Relaxed structures from a DFT study of Be on Ga's site next to Sc on Ga's site in GaN (P63mc)

They can include metastable forms and reference structures, such as a clean host or a free molecule. Learned potentials proposed many of the starting structures, and made any amorphous part.

A periodic cell (BeGa76N78Sc, net moment 1 μB), relaxed in HSE06:
156
Lattice="11.1438 -2.7574 5.1846 -1.592 -8.2721 10.3692 6.3679 -5.5148 -10.3692" pbc="T T T"
N 7.954 -6.437 -8.413
Ga 6.362 -7.357 -7.768
N 6.359 -7.363 -5.813
N 9.541 -7.356 -5.822
N 12.706 -7.357 -5.825
N 4.775 -4.597 -5.822
Ga 9.537 -9.193 -5.177
Ga 4.774 -6.432 -5.181
Ga 7.951 -6.439 -5.185
Ga 11.126 -6.434 -5.184
Ga 6.34 -9.199 -5.135
N 6.262 -9.213 -3.186
N 9.519 -9.198 -3.223
N 12.727 -9.195 -3.227
N 15.913 -9.195 -3.227
N 4.777 -6.421 -3.228
N 7.956 -6.437 -3.232
N 11.137 -6.439 -3.23
N 3.186 -3.681 -3.235
N 6.369 -3.672 -3.236
Ga 7.894 -10.102 -2.588
Ga 11.125 -10.109 -2.592
Ga 14.321 -10.116 -2.582
Ga 9.544 -7.358 -2.592
Ga 12.731 -7.356 -2.592
Ga 15.92 -7.353 -2.591
Ga 6.363 -7.349 -2.593
Ga 4.78 -4.591 -2.593
Ga 7.957 -4.596 -2.599
Be 4.777 -9.636 -2.464
N 4.776 -9.949 -0.818
N 6.467 -12.918 -0.667
N 7.958 -10.111 -0.634
N 11.145 -10.11 -0.637
N 14.331 -10.121 -0.628
N 9.554 -7.353 -0.638
N 12.738 -7.355 -0.638
N 3.171 -7.313 -0.638
N 6.381 -7.318 -0.639
N 4.78 -4.588 -0.638
N 7.962 -4.589 -0.645
N 11.146 -4.6 -0.645
N 3.198 -1.855 -0.638
Sc 4.778 -11.886 -0.104
Ga 8.005 -11.952 0.002
Ga 11.172 -11.947 0.009
Ga 3.19 -9.157 -0.033
Ga 6.364 -9.16 -0.033
Ga 9.552 -9.192 -0.003
Ga 12.739 -9.195 -0.002
Ga 4.778 -6.423 -0.002
Ga 7.968 -6.423 -0.001
Ga 11.146 -6.438 -0.003
Ga 14.33 -6.436 -0.004
Ga 3.187 -3.684 0.005
Ga 6.371 -3.673 -0.001
Ga 9.554 -3.682 -0.014
Ga 1.609 -0.943 0.003
Ga 14.362 -11.956 0.051
N 3.19 -9.188 1.934
N 6.363 -9.193 1.935
N 9.543 -3.705 1.94
N 9.545 -14.704 1.951
N 7.974 -11.952 1.955
N 11.181 -11.954 1.963
N 14.437 -11.968 2
N 4.778 -11.938 1.983
N 9.555 -9.196 1.953
N 12.738 -9.193 1.952
N 1.589 -6.427 1.958
N 4.776 -6.43 1.953
N 7.96 -6.441 1.953
N 11.144 -6.439 1.952
N 3.178 -3.678 1.96
N 6.365 -3.675 1.955
Ga 6.372 -12.866 2.594
Ga 9.574 -12.866 2.592
Ga 12.806 -12.858 2.597
Ga 4.776 -10.101 2.603
Ga 7.957 -10.11 2.582
Ga 11.149 -10.114 2.592
Ga 14.332 -10.104 2.592
Ga 3.184 -7.351 2.584
Ga 6.365 -7.358 2.584
Ga 9.553 -7.358 2.591
Ga 12.738 -7.355 2.591
Ga 1.582 -4.589 2.605
Ga 4.771 -4.594 2.596
Ga 7.945 -4.612 2.595
Ga 11.143 -4.604 2.59
Ga 3.18 -1.838 2.595
Ga 6.355 -1.833 2.591
N 14.232 -15.675 4.518
N 6.37 -12.872 4.549
N 9.554 -12.868 4.546
N 1.599 -10.113 4.535
N 7.956 -10.11 4.541
N 11.143 -10.108 4.547
N 3.185 -7.353 4.54
N 6.364 -7.359 4.54
N 9.55 -7.354 4.545
N 12.731 -7.342 4.545
N 7.941 -4.615 4.547
N 11.14 -4.591 4.545
N 12.742 -12.867 4.551
N 4.775 -10.104 4.554
N 1.572 -4.589 4.562
N 4.764 -4.597 4.551
Ga 12.696 -14.709 5.185
Ga 4.776 -11.949 5.176
Ga 7.96 -11.95 5.178
Ga 11.148 -11.948 5.178
Ga 3.182 -9.188 5.185
Ga 6.367 -9.19 5.187
Ga 9.549 -9.194 5.18
Ga 12.726 -9.175 5.187
Ga 1.596 -6.431 5.175
Ga 4.776 -6.436 5.183
Ga 7.953 -6.446 5.185
Ga 11.139 -6.431 5.184
Ga 6.357 -3.68 5.187
Ga 9.528 -3.7 5.189
N 12.73 -14.709 7.137
N 7.96 -11.952 7.133
N 11.145 -11.952 7.134
N 3.183 -9.187 7.14
N 6.369 -9.185 7.142
N 9.551 -9.194 7.136
N 1.608 -6.426 7.128
N 4.786 -6.433 7.138
N 7.963 -6.435 7.138
N 11.14 -6.433 7.137
Ga 9.552 -12.872 7.769
Ga 12.743 -12.867 7.763
Ga 1.605 -10.126 7.779
Ga 4.778 -10.108 7.773
Ga 7.958 -10.114 7.767
Ga 11.146 -10.114 7.766
Ga 0.088 -7.401 7.778
Ga 9.552 -7.354 7.774
Ga 3.201 -7.346 7.778
Ga 6.379 -7.347 7.789
N 4.781 -10.109 9.728
N 7.958 -10.116 9.723
N 11.152 -10.118 9.722
N 3.222 -7.352 9.732
N 9.555 -7.367 9.727
N 6.397 -7.346 9.746
Ga 9.555 -9.195 10.323
Ga 11.149 -11.959 10.352
Ga 3.19 -9.192 10.366
Ga 6.369 -9.187 10.361
N 11.152 -11.978 12.307
N 9.553 -9.441 12.272
N 6.355 -9.183 12.313
Ga 7.875 -10.158 12.964

A periodic cell (BeGa76N78Sc, charge -1), relaxed in HSE06:
156
Lattice="11.1438 -2.7574 5.1846 -1.592 -8.2721 10.3692 6.3679 -5.5148 -10.3692" pbc="T T T"
N 7.957 -6.437 -8.416
Ga 6.363 -7.356 -7.772
N 6.361 -7.36 -5.819
N 9.541 -7.354 -5.823
N 12.703 -7.356 -5.824
N 4.772 -4.597 -5.822
Ga 9.539 -9.193 -5.179
Ga 4.773 -6.436 -5.181
Ga 7.948 -6.44 -5.181
Ga 11.126 -6.433 -5.184
Ga 6.343 -9.201 -5.135
N 6.278 -9.236 -3.2
N 9.531 -9.196 -3.226
N 12.729 -9.194 -3.23
N 15.913 -9.195 -3.231
N 4.775 -6.429 -3.231
N 7.946 -6.444 -3.228
N 11.136 -6.435 -3.229
N 3.185 -3.672 -3.233
N 6.368 -3.675 -3.237
Ga 7.897 -10.104 -2.6
Ga 11.129 -10.11 -2.593
Ga 14.324 -10.117 -2.585
Be 4.778 -10.048 -2.586
Ga 6.343 -7.4 -2.599
Ga 9.539 -7.357 -2.593
Ga 12.731 -7.355 -2.593
Ga 15.92 -7.351 -2.596
Ga 4.777 -4.599 -2.597
Ga 7.954 -4.603 -2.597
N 4.777 -9.979 -0.79
N 6.477 -12.923 -0.675
N 7.962 -10.11 -0.639
N 11.147 -10.108 -0.638
N 14.33 -10.119 -0.633
N 9.556 -7.35 -0.638
N 12.737 -7.354 -0.638
N 3.172 -7.32 -0.639
N 6.382 -7.323 -0.641
N 4.783 -4.592 -0.641
N 7.968 -4.585 -0.642
N 11.147 -4.596 -0.642
N 3.2 -1.857 -0.64
Sc 4.778 -11.9 -0.124
Ga 8 -11.953 -0.008
Ga 11.171 -11.947 0.006
Ga 3.208 -9.17 -0.048
Ga 6.347 -9.172 -0.049
Ga 9.549 -9.192 -0.006
Ga 12.742 -9.196 0.003
Ga 4.779 -6.431 -0.01
Ga 7.965 -6.423 -0.005
Ga 11.146 -6.433 -0.001
Ga 14.328 -6.431 -0.003
Ga 3.189 -3.685 -0.001
Ga 6.373 -3.674 -0.003
Ga 1.613 -0.935 -0.006
Ga 14.359 -11.96 0.051
N 3.188 -9.188 1.933
N 6.367 -9.189 1.933
N 4.776 -6.431 1.95
N 9.556 -3.671 1.946
N 9.549 -14.705 1.952
N 7.973 -11.951 1.952
N 11.17 -11.952 1.96
N 14.422 -11.993 1.986
N 4.778 -11.942 1.983
N 9.557 -9.192 1.951
N 12.749 -9.201 1.955
N 1.585 -6.43 1.959
N 7.964 -6.429 1.952
N 11.149 -6.433 1.954
N 3.181 -3.678 1.955
N 6.367 -3.675 1.953
Ga 6.37 -12.865 2.59
Ga 9.571 -12.865 2.592
Ga 12.802 -12.861 2.586
Ga 14.352 -10.156 2.587
Ga 4.777 -10.102 2.591
Ga 7.957 -10.108 2.577
Ga 11.155 -10.113 2.589
Ga 3.183 -7.354 2.58
Ga 6.37 -7.355 2.579
Ga 9.555 -7.352 2.587
Ga 12.743 -7.361 2.589
Ga 1.584 -4.59 2.6
Ga 4.775 -4.595 2.592
Ga 7.964 -4.588 2.589
Ga 11.146 -4.587 2.587
Ga 3.182 -1.837 2.592
Ga 6.369 -1.833 2.59
N 14.222 -15.68 4.511
N 9.553 -12.865 4.549
N 12.737 -12.866 4.548
N 1.594 -10.107 4.538
N 7.957 -10.109 4.538
N 11.142 -10.107 4.545
N 3.184 -7.352 4.537
N 6.364 -7.359 4.538
N 9.551 -7.354 4.542
N 12.732 -7.345 4.544
N 4.767 -4.597 4.547
N 7.942 -4.615 4.543
N 11.142 -4.591 4.544
N 6.372 -12.871 4.55
N 4.776 -10.104 4.551
N 1.58 -4.589 4.551
Ga 12.7 -14.709 5.176
Ga 4.775 -11.949 5.174
Ga 7.96 -11.946 5.184
Ga 11.151 -11.946 5.181
Ga 3.182 -9.187 5.182
Ga 6.369 -9.192 5.187
Ga 9.55 -9.193 5.18
Ga 12.73 -9.182 5.185
Ga 1.594 -6.428 5.18
Ga 4.775 -6.437 5.18
Ga 7.954 -6.444 5.181
Ga 11.141 -6.43 5.181
Ga 6.36 -3.679 5.183
Ga 9.528 -3.692 5.179
N 12.728 -14.706 7.136
N 7.957 -11.946 7.141
N 11.142 -11.943 7.14
N 3.185 -9.188 7.138
N 6.373 -9.19 7.143
N 9.55 -9.191 7.132
N 1.608 -6.43 7.126
N 4.783 -6.434 7.135
N 7.961 -6.436 7.133
N 11.14 -6.433 7.133
Ga 9.551 -12.867 7.774
Ga 12.741 -12.863 7.762
Ga 1.589 -10.104 7.774
Ga 4.777 -10.11 7.773
Ga 7.967 -10.106 7.792
Ga 11.136 -10.103 7.79
Ga 9.552 -7.355 7.782
Ga 0.001 -7.325 7.75
Ga 3.187 -7.347 7.776
Ga 6.376 -7.348 7.785
N 4.783 -10.11 9.726
N 7.976 -10.097 9.748
N 11.134 -10.099 9.746
N 3.223 -7.353 9.73
N 9.556 -7.355 9.718
N 6.39 -7.347 9.735
Ga 7.967 -11.94 10.366
Ga 11.144 -11.943 10.364
Ga 3.191 -9.191 10.365
Ga 6.372 -9.185 10.367
Ga 9.555 -9.156 10.448
N 11.143 -11.943 12.314
N 6.356 -9.186 12.313
N 9.554 -9.089 12.407
Ga 7.964 -10.082 12.936
